{"formula": "MgCrIn4Se8", "sg": "#160", "xc": "HSE12s", "maximum site-projected spin moment [μ_B]": 3.572}
{"formula": "Cr7Pb", "sg": "#139", "xc": "DFT (PBEsol)", "remark": "doubtful", "total magnetic moment per atom [μB per atom]": 0.2}
{"formula": "defect chalcopyrite HgIn2Se4", "xc": "SevenNet-0+D3(BJ) (machine-learned potential)", "formation energy from the elements [eV atom⁻¹]": -0.5}
{"formula": "FeRh2In", "sg": "#123", "case": "P4/mmm ordering, 67% unlike pairs", "xc": "PET-OMat-S (machine-learned potential)", "average volume per atom [Å³/atom]": 15}
{"formula": "delafossite PdCoO2", "sg": "R-3m", "case": "-2% uniaxial strain along [0001]", "xc": "r2SCAN meta-GGA", "average volume per atom [Å³/atom]": 10}
{"formula": "Pb3MgSe4", "sg": "#166", "case": "uniaxially strained by +0.75% along [1-100]", "xc": "DFT (PBEsol)", "theoretical lowest direct band-gap energy E_dir [eV]": 0.301}
{"formula": "Zr3TaIn2C2", "sg": "#156", "xc": "HSE06 hybrid DFT", "theoretical band gap E_g [eV]": 0.0}
{"formula": "Sn2PtS3Se3", "sg": "#156", "xc": "DFT-LDA", "theoretical lowest direct band-gap energy E_dir [eV]": 1.038}
{"formula": "WRuNiSi3", "sg": "R3m", "xc": "PET-OMat-S (machine-learned potential)", "G_Hill [GPa]": 42.13, "aggregate Young's modulus Y (VRH) [GPa]": 116.6, "elastic modulus C11 [GPa]": 197.0, "elastic modulus C12 [GPa]": 124.1, "elastic modulus C13 [GPa]": 169.2, "elastic modulus C33 [GPa]": 264.4}
{"formula": "Ni3Co4Ga", "sg": "#123", "xc": "mBEEF", "remark": "doubtful: it includes the strain energy of another functional's geometry", "formation energy from the elements [eV atom⁻¹]": -0.1}
{"formula": "Cu3AsS4", "sg": "#215", "case": "+2% (111) biaxial strain", "xc": "DFT (PBEsol)", "density of states within about 0.2 eV of the Fermi energy [states/eV per atom]": 0.362, "E_strain [meV atom⁻¹]": 5.988, "half-trace of the in-plane stress tensor (compression negative) [GPa]": 2.681}
{"formula": "TiSn2S5Se", "sg": "#8", "xc": "HSE06+D3", "average electron effective mass [m0]": 0.98}
{"formula": "CeAg3Sb2", "sg": "#164", "xc": "DFT-LDA", "total magnetic moment per atom [μB per atom]": 0.2}
{"formula": "ZnCd2Sn3O6", "sg": "#99", "case": "P = 4 GPa", "xc": "rev-vdW-DF2", "ΔV/V [%]": -10.82}
{"formula": "Al4N2PAs", "sg": "#160", "case": "+1.2% (11-20) biaxial strain", "xc": "DFT (PBEsol)", "average volume per atom [Å³/atom]": 16}
{"formula": "Cr2S3Se", "sg": "#156", "case": "+1% (0001) biaxial strain", "xc": "r2SCAN+D3(BJ)", "unit cell dimension a [angstrom]": 3.104, "unit cell dimension c [angstrom]": 12.28, "ρ_calc [g cm⁻³]": 4.522, "average nearest-neighbor distance [angstrom]": 2.310, "shortest center-to-vertex distance in the Cr coordination polyhedron [angstrom]": 2.283, "longest Cr–neighbour distance in the first coordination sphere [angstrom]": 2.401}